DFT results

MgBi2O6 (space group Pmn21)
functional: DFT-r2SCAN
formation energy: -1.25 eV per atom